{"formula": "near-interface Si vacancy at pseudomorphic Ge on Si(001)", "case": "4.8 Å on the Si side of interface 1, site bonded to 4 Si atoms", "xc": "HISS", "remark": "one site in one model; the same calculation in HSE06 missed its lab check", "effective correlation energy U (charge -1) [eV]": 0.28}
{"formula": "near-interface interstitial H atom in the Al2O3-on-Al0.25Ga0.75N(0001) stack", "case": "0.9 Å into Al0.25Ga0.75N from interface 2, N face (000-1) of Al0.25Ga0.75N against Al2O3, bonded to 1 N at charge +1 and to 2 Al at charge -1", "xc": "HISS", "remark": "one site in one model; the H stays a proton, with its electrons on the stack's own atoms; its depth differs with its charge; the same calculation in HSE06 missed its lab check", "effective correlation energy U (charge 0) [eV]": -3.03}
{"formula": "a Ge vacancy near the interface of HfO2/SiO2 on Si0.75Ge0.25(001) strained to Si", "case": "7.3 Å into the Si0.75Ge0.25 from interface 4, the lower (001) face of Si0.75Ge0.25 against SiO2, at a site bonded to 1 Ge + 3 Si", "xc": "DFT-HSE06", "remark": "one site in one model; a nearby site is lower; a lower state of another sort isn't counted; the defect moves or rebonds away from this site; not converged with the cell's size; this method missed its lab check", "effective correlation energy U (charge +1) [eV]": 0.30, "effective correlation energy U (charge 0) [eV]": 0.32}
{"formula": "silicon vacancy (V_Si) in the vicinity of the Si(111)-SiO2 interface", "case": "1.5 Å on the Si side of interface 2, site bonded to 4 Si atoms", "xc": "DFT-HSE06", "remark": "one site in one model; a nearby site is lower; a lower state of another sort isn't counted; includes a wider rearrangement of the stack; the carrier is trapped on other atoms nearby; this method missed its lab check", "effective correlation energy U (charge -1) [eV]": 0.56}
{"formula": "a Si vacancy near the interface of Al2O3 on 4H-SiC(0001)", "case": "0.8 Å into the 4H-SiC from interface 1, the Si face, (0001), of 4H-SiC against Al2O3, at a site bonded to 3 C + 1 O", "xc": "DFT-r2SCAN", "remark": "one site in one model; the defect moves or rebonds away from this site; a broken-symmetry spin state; the same calculation in HSE06 missed its lab check", "effective correlation energy U (charge +1) [eV]": 0.18}
{"formula": "O interstitial near the o-Hf0.5Zr0.5O2(100)/a-SiO2 interface", "case": "0.4 Å into the orthorhombic Hf0.5Zr0.5O2 from interface 1, bonded to 1 Hf + 2 O at charge +2, bonded to 1 Hf + 1 Si + 1 Zr at charge -2", "xc": "TASK", "remark": "one site in one model; the defect moves or rebonds away from this site; the same calculation in HSE06 missed its lab check", "effective correlation energy U (charge -1) [eV]": -1.08}
{"formula": "Ga vacancy (V_Ga) near the heterojunction of pseudomorphic Al0.25Ga0.75N with GaN(0001)", "case": "3.5 Å into Al0.25Ga0.75N from interface 2, the N-polarity (000-1) surface of GaN adjoining Al0.25Ga0.75N, 4 N first neighbours", "xc": "HISS", "remark": "one site in one model; a broken-symmetry spin state; the same calculation in HSE06 missed its lab check", "effective correlation energy U (charge 0) [eV]": 0.26}
{"formula": "oxygen interstitial defect in a-In-Ga-O, In/Ga = 1/5", "case": "at a site where it sits at charge 0 as a peroxide ion, one O bonded to Ga at 1.87 and 2.12 Å, the other O to Ga at 1.89 Å", "xc": "HISS", "remark": "a learned potential made the glass; not checked against measurements, and a related check on crystals missed; a single hole may be bound too weakly; one site in one model; includes a lasting rearrangement of the glass", "effective correlation energy U [eV]": -0.70}
{"formula": "a Si vacancy near the interface of SiO2 on relaxed Si0.75Ge0.25(001)", "case": "1.2 Å into the Si0.75Ge0.25 from interface 1, at a site bonded to 1 Ge + 1 O + 2 Si", "xc": "HISS", "remark": "one site in one model; includes a wider rearrangement of the stack; the carrier is trapped on other atoms nearby; its rebonding leaves an atom further out short of a bond; not converged with the cell's size; the same calculation in HSE06 missed its lab check", "effective correlation energy U (charge 0) [eV]": 0.84}
{"formula": "near-interface carbon interstitial in SiO2/4H-SiC(1-100)", "case": "0.6 Å deep in a-SiO2 from interface 2, 1 O + 1 Si bonded in charge state +2, 3 Si bonded in charge state -2", "xc": "HISS", "remark": "one site in one model; the same calculation in HSE06 missed its lab check", "effective correlation energy U (charge +1) [eV]": 0.99}
{"formula": "Ga vacancy (V_Ga) near the heterojunction of pseudomorphic Al0.5Ga0.5N with GaN(0001)", "case": "GaN (0001) Ga-face against Al0.5Ga0.5N, interface 1, 1.0 Å into GaN, site bonded to 4 N", "xc": "DFT-HSE06", "remark": "one site in one model; the defect moves or rebonds away from this site; includes a wider rearrangement of the stack; a broken-symmetry spin state; this method missed its lab check", "effective correlation energy U (charge +2) [eV]": -0.09}
{"formula": "O vacancy in the vicinity of the a-SiO2/a-La2O3 interface", "case": "4-coordinated site (all La) in amorphous La2O3, 3.1 Å away from interface 1", "xc": "HISS", "remark": "one site in one model; not converged with the cell's size; a charge may be bound only by the small cell; the same calculation in HSE06 missed its lab check", "effective correlation energy U (charge -1) [eV]": 0.44}
{"formula": "Zn on Si's site near the interface of pseudomorphic Si0.75Ge0.25 on Si(001)", "case": "2.0 Å on the Si side of interface 1, site bonded to 4 Si atoms", "xc": "DFT-r2SCAN", "remark": "one site in one model; the same calculation in HSE06 missed its lab check", "effective correlation energy U (charge -1) [eV]": 0.27}
{"formula": "a Ge vacancy near the interface of Al2O3 on Ge(001)", "case": "7.6 Å into the Ge from interface 1, the upper (001) face of Ge against Al2O3, at a site bonded to 4 Ge", "xc": "HISS", "remark": "one site in one model; a nearby site is lower; a lower state of another sort isn't counted; not converged with the cell's size; the same calculation in HSE06 missed its lab check", "effective correlation energy U (charge -2) [eV]": 0.43}
{"formula": "extra O atom at an interstitial site near the amorphous Al2O3/amorphous In3GaZn2O8 interface", "case": "interface 1, 2.3 Å deep in a-Al2O3, charge +2 bonded to 2 O, charge -2 bonded to 1 Al + 1 In + 1 Zn", "xc": "DFT-HSE06", "remark": "one site in one model; the defect moves or rebonds away from this site; its depth differs with its charge; this method missed its lab check", "effective correlation energy U (charge 0) [eV]": 0.86, "effective correlation energy U (charge -1) [eV]": -0.09}
{"formula": "extra O atom at an interstitial site near the amorphous HfO2/amorphous In2O3 interface", "case": "at a depth of 0.3 Å in amorphous HfO2 from interface 2, bonded to 1 Hf + 2 O for q = +2 and to 3 Hf for q = -2", "xc": "DFT-HSE06", "remark": "one site in one model; this method missed its lab check", "effective correlation energy U (charge +1) [eV]": -0.71}
{"formula": "nitrogen vacancy (V_N) in the vicinity of the Al2SiO5/GaN(0001) interface", "case": "1.5 Å into GaN from interface 1, Ga-face GaN (0001) / Al2SiO5, 4-fold Ga coordination", "xc": "HISS", "remark": "one site in one model; the defect moves or rebonds away from this site; includes a wider rearrangement of the stack; not converged with the cell's size; the same calculation in HSE06 missed its lab check", "effective correlation energy U (charge +2) [eV]": -0.54, "effective correlation energy U (charge +1) [eV]": 1.38}
{"formula": "interstitial In near the interface of amorphous SiO2 on amorphous InGaZnO4 (model 2)", "case": "3.7 Å into the amorphous SiO2 from interface 2, bonded to 4 O at charge +3, bonded to 1 O at charge +1", "xc": "HISS", "remark": "one site in one model; includes a wider rearrangement of the stack; not converged with the cell's size; an unsure charge correction; the same calculation in HSE06 missed its lab check", "effective correlation energy U (charge +2) [eV]": -0.91}
{"formula": "N on O's site in amorphous In-Zn oxide (In:Zn = 1:2)", "case": "at an O site originally bonded to Zn at 1.94 Å, In at 2.17 Å, In at 2.17 Å, Zn at 2.32 Å", "xc": "HISS", "remark": "a learned potential made the glass; not checked against measurements, and a related check on crystals missed; a single hole may be bound too weakly; one site in one model; includes a lasting rearrangement of the glass", "effective correlation energy U [eV]": 1.23}
{"formula": "O vacancy in the vicinity of the a-SiO2/a-Y2O3 interface", "case": "3-coordinated site (all Y) in amorphous Y2O3, 4.3 Å away from interface 1", "xc": "DFT-HSE06", "remark": "one site in one model; a lower structure may be missing; this method missed its lab check", "effective correlation energy U (charge +1) [eV]": 0.54}
{"formula": "interstitial H near the interfaces of the Si(001)/SiO2/ZrO2 stack", "case": "first SiO2/ZrO2 interface (no. 2), 2.1 Å into the amorphous SiO2, 1 O bonding in the +1 charge state, 1 Zr bonding in the -1 charge state", "xc": "DFT-r2SCAN", "remark": "one site in one model; the same calculation in HSE06 missed its lab check", "effective correlation energy U (charge 0) [eV]": -3.97}
{"formula": "V_O near the a-Al2O3/β-Ga2O3(-201) interface", "case": "3-coordinated site (all Al) in amorphous Al2O3, 3.4 Å away from interface 1", "xc": "DFT-HSE06", "remark": "one site in one model; a lower structure may be missing; this method missed its lab check", "effective correlation energy U (charge +1) [eV]": -0.86}
{"formula": "oxygen vacancy (V_O) in the vicinity of the HfO2/GaN(0001) interface", "case": "depth 0.8 Å in a-HfO2 from interface 1 with the Ga face (0001) of GaN, site with 1 Ga and 2 Hf neighbours", "xc": "DFT-HSE06", "remark": "one site in one model; includes a wider rearrangement of the stack; not converged with the cell's size; this method missed its lab check", "effective correlation energy U (charge 0) [eV]": 2.38, "effective correlation energy U (charge -1) [eV]": -0.15}
{"formula": "interstitial O near the interfaces of the Si(001)/SiO2/Hf0.5Zr0.5O2 stack", "case": "amorphous SiO2 side, 0.9 Å from Si/SiO2 interface 1 at the upper Si(001) face, +1 charge state bonded to 2 Si, -2 state to 2 Si", "xc": "TASK", "remark": "one site in one model; its rebonding leaves an atom further out short of a bond; the defect moves or rebonds away from this site; not converged with the cell's size; the same calculation in HSE06 missed its lab check", "effective correlation energy U (charge 0) [eV]": 0.79}